Mg₂CdZnO₄ (I4̄2m), (100) surface plane, 4.7 Å film by r2SCAN -> γ_surf 2.47 J m⁻²
BeGeP2 (Fdd2) by GW (G0W0 from r2SCAN) -> lowest photon energy hν with α ≥ 10 μm⁻¹ 3.305 eV, optical reflectivity at a wavelength of 589 nm 28.34 %, optical constant n at 589 nm 3.277, extinction coefficient k at 589 nm 0.000, optical constant n at 193 nm 2.222, extinction coefficient k at 193 nm 3.156
IrSn (P3̄m1), point defect Mg_{Sn}, 1 in 18 by r2SCAN -> density of electronic states g(E) within roughly 0.4 eV on either side of the Fermi level 0.404 states/eV per atom
Au₄In₂Sb (R3̄m), (101̄1) surface plane, 9.3 Å film by OFR2 -> theoretical energy gap 0.00 eV
BaAu2GaSi (P4/nmm) by MS-PBEl -> theoretical energy gap 0.00 eV
ThIrSi3 (I4mm), (100) surface, 8.5 Å film by HSE06 -> theoretical energy gap 0.00 eV; vs experiment: bulk ThIrSi3 (tI10, I4mm): band gap = 0 eV (a metal, no gap)
ZrPd9Au2 (P4/mmm), Ag substituting for Au, 1 in 4 by r2SCAN -> unit-cell parameter a 3.973 Å, unit-cell edge length c 11.94 Å, avg. dopant–NN distance (12 neighbors) 2.817 Å, change in average atomic volume -0.085 %
Mg6In2Ga (P-62m), neutral C interstitial, 27-atom cell by LDA (remark: doubtful) -> density of electronic states g(E) within roughly 0.4 eV on either side of the Fermi level 0.364 states/eV per atom